First-principles data

At the r2SCAN level, TiCr2MnO8 [Cm] shows a transverse speed of sound in a polycrystal of 4.339 km/s and an elastic Debye temperature of 649.6 K.
According to EAM (force field), FeCoPt₄Ni₃ [Cm] has a transverse speed of sound in a polycrystal of 1.850 km/s and an elastic Debye temperature of 268.3 K.
According to PET-MAD-S 1.6 (machine-learned potential), Nb₅VMo₆Si₄ [C2] has a transverse speed of sound in a polycrystal of 3.775 km/s and an elastic Debye temperature of 502.9 K.
At the PBEsol level, ordered Na₀.₂₅Li₀.₇₅S [C222] shows a transverse speed of sound in a polycrystal of 2.150 km/s and an elastic Debye temperature of 256.9 K.
At the r2SCAN level, CrPd3Cu3 [P63/m] (remark: not the ground state) shows a transverse speed of sound in a polycrystal of 2.175 km/s and an elastic Debye temperature of 306.1 K.
According to MACE-MPA-0 (machine-learned potential), Gd2CuPtAl8Ge4 [C2/m] has a transverse speed of sound in a polycrystal of 2.521 km/s and an elastic Debye temperature of 311.5 K.
According to PET-MAD-S 1.6 (machine-learned potential), Rb₂Na₂Pb₄SbAs₃ [Cm] has a transverse speed of sound in a polycrystal of 1.481 km/s and an elastic Debye temperature of 152.8 K.
At the PET-OMat-S (machine-learned potential) level, In₃TeSeS₂ [P1̄] shows a transverse speed of sound in a polycrystal of 1.958 km/s and an elastic Debye temperature of 218.4 K.
According to MACE-MPA-0 (machine-learned potential), Hf₈Ru₂CoRh [I4/mmm] has a transverse speed of sound in a polycrystal of 2.032 km/s and an elastic Debye temperature of 256.8 K.
According to PET-OMat-S (machine-learned potential), Hf4Ni7PdSn4 [P-43m] has a transverse speed of sound in a polycrystal of 2.009 km/s and an elastic Debye temperature of 268.7 K.
According to PET-OMat-S (machine-learned potential), Li₄Ba₂Cd₄Si₃Ge [Cm] has a transverse speed of sound in a polycrystal of 2.329 km/s and an elastic Debye temperature of 271.1 K.
At the MACE-MPA-0+D3(BJ) (machine-learned potential) level, Sr₂BiSbO₂Te₃ [Cm] shows a transverse speed of sound in a polycrystal of 1.822 km/s and an elastic Debye temperature of 201.6 K.